First-principles data

## monoclinic Ga₂O₃, S_{O}–S_{O} center, charge +1, spin 1/2, on the O site with 3 Ga at a mean 1.91 Å and the O site with 3 Ga at a mean 1.91 Å, about Ci symmetry, nucleus: O with 4 Ga at 1.87 to 2.12 Å, 2.88 Å from the atom with the most spin, mean of 2 alike
PBEsol on HSE06 geometries results
remark: this charge is never the stable one
¹⁷O isotropic hyperfine coupling constant: -10.7 MHz
¹⁷O anisotropic HFCC A_aniso (A∥ = A_iso + 2A_aniso): -2.93 MHz
¹⁷O nuclear quadrupole coupling e²Qq/h: -1.87 MHz
site spin magnetisation (Voronoi-cell integration): 0.018 electrons

## m-ZrO₂, Ni_{Zr}, charge -1, spin 1/2, about C1 symmetry, nucleus: O with 1 Ni at 1.87 Å and 2 Zr at 2.06 to 2.14 Å, 1.87 Å from the atom with the most spin
r2SCAN on HSE06 geometries results
remark: in a test radical the isotropic part was over 25% off the all-electron value
¹⁷O isotropic hyperfine coupling constant: -3.31 MHz
¹⁷O anisotropic HFCC A_aniso (A∥ = A_iso + 2A_aniso): 4.58 MHz

## ordered Hf₀.₅Zr₀.₅O₂ (No. 7), Mn_{Hf}, polar orthorhombic phase, Hf and Zr in alternate (001) planes, charge +1, spin 2, about C1 symmetry, nucleus: O with 1 Mn at 1.87 Å and 2 Zr at 2.07 to 2.22 Å, 1.87 Å from the atom with the most spin
DD-PBE0 on HSE06 geometries results
remark: a state with opposed spins is lower; the ground state is unsure
¹⁷O isotropic hyperfine coupling constant: -0.98 MHz
¹⁷O anisotropic HFCC A_aniso (A∥ = A_iso + 2A_aniso): 3.09 MHz
¹⁷O nuclear quadrupole coupling e²Qq/h: -4.82 MHz
site spin magnetisation (Voronoi-cell integration): 0.016 electrons

## α-Al2O3 (R-3c), La on Al's site next to Si on Al's site, charge 0, spin 1/2, about C1 symmetry, nucleus: O with 2 Al at 1.71 to 1.80 Å and 1 La at 2.09 Å, 2.35 Å from the atom with the most spin
r2SCAN on HSE06 geometries results
remark: this charge is never the stable one; in a test radical the isotropic part was over 25% off the all-electron value
¹⁷O isotropic hyperfine coupling constant: -107 MHz
¹⁷O anisotropic HFCC A_aniso (A∥ = A_iso + 2A_aniso): -14.1 MHz

## HfO2 (Pca21), Lu on Hf's site, charge 0, spin 1/2, about C1 symmetry, nucleus: O with 3 Hf at 2.05 to 2.15 Å, 2.72 Å from the atom with the most spin
DD-PBE0 on HSE06 geometries results
remark: a lower, rearranged state exists; the defect's images may have set the spin's place; the electron may be partly the host's own
¹⁷O isotropic hyperfine coupling constant: -4.59 MHz
¹⁷O anisotropic HFCC A_aniso (A∥ = A_iso + 2A_aniso): -6.17 MHz
¹⁷O nuclear quadrupole coupling e²Qq/h: 1.08 MHz
site spin magnetisation (Voronoi-cell integration): 0.035 electrons

## cubic Y₂O₃, N_{O}–V_{Y} center, charge 0, spin 1, on the Y site with 6 O at a mean 2.28 Å, about C1 symmetry, nucleus: O with 4 Y at 2.29 to 2.31 Å, 3.06 Å from the atom with the most spin
hybrid DFT (HSE06) results
¹⁷O isotropic hyperfine coupling constant: -1.95 MHz
¹⁷O anisotropic HFCC A_aniso (A∥ = A_iso + 2A_aniso): -1.32 MHz
¹⁷O nuclear quadrupole coupling e²Qq/h: 0.90 MHz
quadrupole asymmetry parameter: 0.84
site spin magnetisation (Voronoi-cell integration): 0.014 electrons
integrated s spin density inside the atomic PAW sphere: 0.001 electrons

## MgO (No. 225), N_{O}–Na_{Mg} center, charge +3, spin 1/2, about C1 symmetry, nucleus: O with 6 Mg at 1.89 to 2.22 Å, 2.98 Å from the atom with the most spin
r2SCAN on HSE06 geometries results
remark: in a test radical the isotropic part was over 25% off the all-electron value
¹⁷O isotropic hyperfine coupling constant: -1.20 MHz
¹⁷O anisotropic HFCC A_aniso (A∥ = A_iso + 2A_aniso): -1.58 MHz

## alpha-quartz SiO2 (P3221), Al on Si's site next to interstitial Na, charge +1, spin 1/2, about C1 symmetry, nucleus: O with 1 Si at 1.68 Å and 1 Al at 1.81 Å, with the most spin
PBEsol on HSE06 geometries results
remark: HSE06, which gave the structure, may spread the hole too far
¹⁷O isotropic hyperfine coupling constant: -18.4 MHz
¹⁷O anisotropic HFCC A_aniso (A∥ = A_iso + 2A_aniso): -67.5 MHz
¹⁷O nuclear quadrupole coupling e²Qq/h: -5.58 MHz
site spin magnetisation (Voronoi-cell integration): 0.442 electrons